Computed values

When the etch step (*O)3Si(OSi(CH3)3) + HF(g) + NH3(g) → (*O)2SiF(OSi(CH3)3) + *OH + NH3(g) (HF breaking the Si-O back bond, with NH3 as the proton's relay) on amorphous SiO2 with 2.1 OSiMe3 and 2.1 OH per nm² (at the Si that starts bonded to O at 1.59, O at 1.61, O at 1.65 and O at 1.65 Å, whose 1.61 Å bond breaks, 1.45 nm² cell) is calculated with HSE06-D3(BJ)//r2SCAN+rVV10 with a ωB97M-V cluster correction (remark: not checked against measurements; one patch of a glass that a learned potential made; one site of one small amorphous model), the pre-reaction coadsorption energy of the two molecules (negative values indicate binding) is -1.31 eV, the E(separated products) − E(separated reactants) is -0.10 eV and the final-state energy relative to the separated reactants (products still adsorbed) is -0.70 eV.

When an interstitial H atom near the interface of a Si3N4 layer on Si(111) (d = 2.4 Å into Si from interface 1, 1-fold Si coordination for q = +1, 1-fold for q = -1) is calculated with TASK (remark: one site in one model; the same calculation in HSE06 missed its lab check), the effective correlation energy U (negative for negative-U behavior), charge state 0 is -0.59 eV.

We ran r²SCAN on Mo at an interstitial site in tetragonal AlInP2 in No. 115 and found that its Q_Bader(Mo), q = +3 is 0.91 e, its Q_Bader(Mo), q = +2 is 0.63 e, its Q_Bader(Mo), q = +1 is 0.30 e and its Q_Bader(Mo), q = 0 is 0.12 e.

We ran ωB97M-V//ωB97X-D3(BJ) on the gas-phase formation of ZrF2I2 and HF from ZrF3I and HI by protonolysis (remark: this method missed its lab check on activation energies; the saddle lies below the separated products) and found that its H(TS) − H(separated reactants) at 298 K on the singlet (S = 0) surface is 36.6 kJ mol⁻¹.

We ran PBEsol on HSE06 geometries on La incorporated on the Hf sublattice complexed with Al incorporated on the Hf sublattice in monoclinic hafnium oxide in No. 14 (charge -1, spin 1/2, about C1 symmetry, nucleus: O with 1 Al at 1.87 Å, 1 O at 2.11 Å, 1 Hf at 2.13 Å and 1 La at 2.47 Å, with the most spin) (remark: this charge is never the stable one) and found that its Fermi contact hyperfine coupling a_iso of ¹⁷O is -47.2 MHz, its electron–nuclear dipolar coupling constant T for ¹⁷O (A∥ = A_iso + 2T) is -68.5 MHz, its CQ(¹⁷O) is -6.20 MHz and its local spin population from Voronoi analysis is 0.437 electrons.

When amorphous Ni60Nb40 is calculated with r²SCAN (remark: not checked against measurements; a learned potential made the glass), the density is 8.90 g/cm³ and the rough bulk modulus is 210 GPa.

When a Ga atom (bonded to 5 O; 2.57 Å from the defect) at interstitial H (charge -1; as a hydroxyl; nearest metals Ga at 2.5 Å, Ga at 2.6 Å, In at 2.8 Å, In at 3.0 Å and In at 3.1 Å) in amorphous In-Ga-O with In:Ga = 1:2 is calculated with r²SCAN (remark: not checked against measurements; a learned potential made the glass; metals trap two of the electrons, and in HSE06 such forms are almost never as stable as charge +1; includes a lasting rearrangement of the glass; without the cell's charged background, about 0.2 eV higher per unit of positive charge; with the core hole its sign may differ), the initial-state Ga 1s binding energy relative to the average for gallium in the defect-free film is -0.39 eV and the ΔEB(Ga 1s, initial state) with respect to the same site in the defect-free cell is -0.27 eV.

We ran LAK on r2SCAN geometries on an O atom (bonded to 4 In; 2.71 Å from the defect) at an O vacancy holding one H (charge -1; as H on metal; the missing O was bonded to 4 In; nearest metals In at 1.8 Å, In at 2.1 Å, In at 2.5 Å, In at 2.5 Å and Ga at 3.4 Å) in amorphous In-Ga-Zn oxide (In:Ga:Zn = 4:1:1) (remark: such values missed their lab check; a learned potential made the glass; it may ionize in a larger cell; metals trap two of the electrons, and in HSE06 such forms are almost never as stable as charge +1; the sign means little, as η is near 1) and found that its C_Q (e²qQ/h) of ¹⁷O is -2.32 MHz.

We ran BEEF-vdW on rev-vdW-DF2 geometries on an ordered monolayer of the carboxylic acid C13H23F3O2 (R-COOH → RCOO* + ½ H2, R = 12,12,12-trifluorododecyl) on pristine (110) facet of W (surface density 4.04 molecules per nm², 2 in each cell) (remark: not checked against measurements) and found that its bare-substrate work function is 5.07 eV.

We ran r²SCAN on diffusion of nickel in bulk rhodium (remark: this method missed its lab check) and found that its excess energy of Ni on a substitutional site over the most favorable Ni configuration there is 0.00 eV and its excess energy of the Ni_Rh–V_Rh defect complex over the most favorable Ni state there is 1.80 eV.

When the reaction Ti(acnac)2* + Hacnac(g) → Ti(acnac)3* + H* (on O) (acnac = 4-iminopent-2-en-2-olate) at a top Ti atom (originally bonded to 5 O) on bare rutile TiO2(110) (1.15 nm² cell) is calculated with r2SCAN+rVV10 (remark: not checked against measurements; a state may be metastable; crowded by its periodic images; sensitive to the slab's thickness), the ligand uptake energy (negative = exothermic) is -0.73 eV.

When atomic hydrogen adsorbed on the Si-terminated (110) surface of Mo3Si with 17.7 preadsorbed molybdenum atoms per nm² (slab area 1.35 × 10⁻¹⁴ cm² per cell) is calculated with RPBE//rev-vdW-DF2 (remark: the same calculation in rev-vdW-DF2 missed its lab check on clean surfaces), the E_f [reference species: H2(g)] is -0.94 eV and the change in adsorbate binding energy from the clean surface (positive = weakened, negative = strengthened) is -1.01 eV.

When Sc incorporated on the Ga sublattice complexed with Ca incorporated on the Ga sublattice in hexagonal gallium nitride (charge -1, atom: N with 2 Ga at 1.89 Å, 1 Sc at 2.00 Å and 1 Ca at 2.23 Å, 2.0 Å from the defect) is calculated with HSE06 ΔSCF on r2SCAN geometries (remark: such values missed their lab check), the N 1s core-electron binding energy shift (ΔCEBE) relative to the pristine lattice is -1.59 eV.

When C incorporated on the O sublattice complexed with C incorporated on the Al sublattice in α-alumina (charge 0, spin 1/2, about C1 symmetry, nucleus: C with 1 C at 1.34 Å and 2 O at 1.36 to 1.37 Å, part of the defect, 1.34 Å from the atom with the most spin) is calculated with PBEsol on HSE06 geometries, the ¹³C Fermi contact term a is -32.2 MHz, the anisotropic ¹³C HFC A_aniso (A∥ = A_iso + 2A_aniso) is -4.24 MHz and the local spin population from Voronoi analysis is 0.008 electrons.

We ran r2SCAN on r2SCAN+rVV10 geometries on a surface Co atom (bonded to 9 Co, and to 2 C of the adsorbate; 0.2 Å above the adsorbate-free surface's top heavy atom) beside the adsorbed product of the step ZnEt* → Zn* + Et* (earlier: ZnEt2 dissociates at its bond to Et) on pristine cobalt (0001) substrate (areal coverage of 1.19 per square nanometer) (remark: the product may have lower forms) and found that its initial-state Bader charge of Co (no core hole) is 0.15 e, its Bader charge on core-ionised Co, counting the hole's positive charge is 0.03 e, its ground-state spin moment on the cobalt atom is 1.80 μ_B and its local spin moment ms(Co) with the core hole present is 0.46 μ_B.

We ran r²SCAN on polar orthorhombic (Pca21) ZrO2 with Zn on 3.12% of the cation sites and W on 3.12% of the cation sites (stress-free, one quasi-random Zr30ZnWO64 cell, uniform polarization reversal through the tetragonal structure) (remark: the same calculation in r2SCAN+rVV10 missed its lab check; real films switch at far lower fields) and found that its Ec (intrinsic, max. path slope, forward) is 6.0 MV/cm and its intrinsic Ec from the steepest slope of the path (backward) is 8.8 MV/cm.